Computed values

According to r²SCAN, bcc Mo(211) roughened by a compact island of about half a monolayer of its own atoms (surface cell area 146 Å²) (remark: not checked against measurements) has a share of surface-reflected electrons that conserve k∥ of 0.37 and a R_inter (fraction of electrons reflected into another band) of 0.43.

According to r2SCAN+rVV10, (0001)-oriented wurtzite Al0.67Sc0.33N between short-circuited titanium-terminated TiN(111) electrodes (8 cation planes thick, ordered alloy with zigzag chains of the rarer cation, rock-salt TiN strained to fit the film, abrupt single-domain model, with 1 N added for each outermost cation at its top interface, polarized away from the top interface, planes counted from the interface that the polarization points away from) (remark: not checked against measurements; the electrode is strained by up to 5.6%; an electrode reconstructed) has a mean QTAIM charge of the cations in cation plane 7 of 2.22 e and a mean QTAIM charge of the cations in cation plane 8 of 1.77 e.